First-principles data

NaAlP2O7 (space group P2_1/c) | r2SCAN meta-GGA | elastic constant (C46) -4.5 GPa
CrPd9Al2 (space group P4/mmm) | r2SCAN meta-GGA | plasma frequency 3.19 eV | rms Fermi velocity 2.79 ×10⁵ m/s | resistivity times mean free path 15.3 ×10⁻¹⁶ Ω m² | lowest plasma frequency 2.84 eV | highest plasma frequency 3.35 eV | resistivity times mean free path along best axis 14.3 ×10⁻¹⁶ Ω m²
K3LaCe2Se6 (space group C2/m) | r2SCAN+rVV10 shifted to the HSE06 gap | onset of direct absorption at 1 per μm 3.21 eV | theoretical onset above band gap 0.20 eV | onset of direct absorption at 10 per μm 5.09 eV | direct absorption at 589 nm 0.00 per μm | efficiency of an ideal solar cell 0.5 μm thick by direct absorption 1.6 %
Y4SiTeSe2 (space group P2/m) | r2SCAN+rVV10 | theoretical band gap 0.0 eV
Gd4Ru6O19 (space group I23) | r2SCAN meta-GGA | states at the Fermi level 0.19 per eV per atom
Cu3InSe4 (space group I-42m) | r2SCAN meta-GGA | reflectance (450 nm) 18 % | reflectance (550 nm) 12 % | reflectance (633 nm) 3 % | reflectance (650 nm) 5 %
SrBiFeTiO6 (space group R3) | r2SCAN+U | gap slope with pressure -5.1 meV/GPa | theoretical gap slope with log volume 0.61 eV | theoretical least direct gap slope with log volume 0.22 eV | log moment slope with log volume 0.05 | hydrostatic bulk modulus 118 GPa
NaLiNbCl6 (space group P-31c) | HSE06 hybrid DFT | theoretical band gap 1.5 eV